First-principles data

Compound  Space group  Method  Result
tin germanide Sn₃Ge  P4̄m2  r2SCAN meta-GGA  axial strain εa (%) at a volume strain of 1% 0.34; percentage change in lattice constant c for a volume change of 1% 0.32
β′-RuNb  -  r2SCAN meta-GGA  axial strain εa (%) at a volume strain of 1% 0.31; percentage change in lattice constant c for a volume change of 1% 0.38
Sr-Zn-Bi compound SrZnBi₂  I4/mmm  r2SCAN+rVV10  axial strain εa (%) at a volume strain of 1% 0.19; percentage change in lattice constant c for a volume change of 1% 0.62
barium vanadium nitride Ba₂VN₃  Cmce  r2SCAN meta-GGA  axial strain εa (%) at a volume strain of 1% 0.30; axial strain εb (%) at a volume strain of 1% 0.42; percentage change in lattice constant c for a volume change of 1% 0.28
Ti3InN  Cmcm  r2SCAN meta-GGA  axial strain εa (%) at a volume strain of 1% 0.28; axial strain εb (%) at a volume strain of 1% 0.52; percentage change in lattice constant c for a volume change of 1% 0.20
Ba2Nb2O7  Cmc21  r2SCAN meta-GGA  axial strain εa (%) at a volume strain of 1% -0.14; axial strain εb (%) at a volume strain of 1% 0.51; percentage change in lattice constant c for a volume change of 1% 0.64
lead zirconium titanium oxide Pb₂ZrTiO₆  R3m  r2SCAN meta-GGA  axial strain εa (%) at a volume strain of 1% 0.28; percentage change in lattice constant c for a volume change of 1% 0.45
Sr4In2N  I41/amd  r2SCAN meta-GGA  axial strain εa (%) at a volume strain of 1% 0.30; percentage change in lattice constant c for a volume change of 1% 0.41
Fe₂Se₃O₉  P6₃/m  r2SCAN+U  axial strain εa (%) at a volume strain of 1% 0.42; percentage change in lattice constant c for a volume change of 1% 0.15
dysprosium ruthenium germanide DyRu₂Ge₂  I4/mmm  r2SCAN meta-GGA  axial strain εa (%) at a volume strain of 1% 0.30; percentage change in lattice constant c for a volume change of 1% 0.39
Zn3Se2S  Cc  r2SCAN meta-GGA  axial strain εa (%) at a volume strain of 1% 0.33; axial strain εb (%) at a volume strain of 1% 0.34; percentage change in lattice constant c for a volume change of 1% 0.33
Co3Pd5  P4/mmm  r2SCAN meta-GGA  axial strain εa (%) at a volume strain of 1% 0.32; percentage change in lattice constant c for a volume change of 1% 0.36
Co3InSnS2  R-3m  r2SCAN meta-GGA  axial strain εa (%) at a volume strain of 1% 0.29; percentage change in lattice constant c for a volume change of 1% 0.42
PbIBr  Pnma  r2SCAN+rVV10  axial strain εa (%) at a volume strain of 1% 0.39; axial strain εb (%) at a volume strain of 1% 0.13; percentage change in lattice constant c for a volume change of 1% 0.48
Ta₂La₂O₇F₂  C2/m  r2SCAN meta-GGA  axial strain εa (%) at a volume strain of 1% 0.52; axial strain εb (%) at a volume strain of 1% 0.19; percentage change in lattice constant c for a volume change of 1% 0.03
tetragonal ZrF₄  -  r2SCAN meta-GGA  axial strain εa (%) at a volume strain of 1% 0.35; percentage change in lattice constant c for a volume change of 1% 0.30
nickel phosphide Ni₃P  Cmcm  r2SCAN meta-GGA  axial strain εa (%) at a volume strain of 1% 0.38; axial strain εb (%) at a volume strain of 1% 0.31; percentage change in lattice constant c for a volume change of 1% 0.31
lutetium bismuth oxide LuBiO₄  C2/c  r2SCAN meta-GGA  axial strain εa (%) at a volume strain of 1% 0.19; axial strain εb (%) at a volume strain of 1% 0.43; percentage change in lattice constant c for a volume change of 1% 0.23
scandium arsenide Sc₃As₂  Pnma  r2SCAN meta-GGA  axial strain εa (%) at a volume strain of 1% 0.42; axial strain εb (%) at a volume strain of 1% 0.27; percentage change in lattice constant c for a volume change of 1% 0.30
BaAg2Sn2  I4/mmm  r2SCAN meta-GGA  axial strain εa (%) at a volume strain of 1% 0.36; percentage change in lattice constant c for a volume change of 1% 0.29
bismuth tin telluride Bi₄SnTe₇  P3̄m1  r2SCAN+rVV10  axial strain εa (%) at a volume strain of 1% 0.19; percentage change in lattice constant c for a volume change of 1% 0.62
hafnium zirconium oxide HfZr₃O₈  P1̄  r2SCAN meta-GGA  axial strain εa (%) at a volume strain of 1% 0.42; axial strain εb (%) at a volume strain of 1% 0.57; percentage change in lattice constant c for a volume change of 1% 0.05
barium bismuth oxide Ba₃Bi₂O₆  I4/mmm  r2SCAN meta-GGA  axial strain εa (%) at a volume strain of 1% 0.30; percentage change in lattice constant c for a volume change of 1% 0.40
rubidium bismuth sulfide RbBiS₂  R3̄m  r2SCAN+rVV10  axial strain εa (%) at a volume strain of 1% 0.33; percentage change in lattice constant c for a volume change of 1% 0.33